Simulation summary

Cs2O5Ti2 (C2/m, #12)
functional: WC
remark: doubtful
mean electron effective mass: 3.55 electron masses

BaIS (Immm, #71)
functional: rVV10
mean electron effective mass: 0.75 electron masses

KLi2As (R3m)
functional: DFT-PBEsol
remark: doubtful: the gap is so narrow that the bands may be inverted
mean electron effective mass: 0.14 electron masses

RbCl2F (P4/mmm)
functional: DFT-PBEsol
mean electron effective mass: 0.47 electron masses

CsS2Sc (R-3m, #166)
functional: WC
mean electron effective mass: 0.53 electron masses

H4NNaS4W (I-4, #82)
functional: optPBE-vdW
mean electron effective mass: 0.91 electron masses

GaIrTiZn (F-43m, #216)
functional: DFT-r2SCAN
mean electron effective mass: 1.60 electron masses

Cl4MoOTl (C2, #5)
functional: DFT-r2SCAN
remark: doubtful
mean electron effective mass: 4.15 electron masses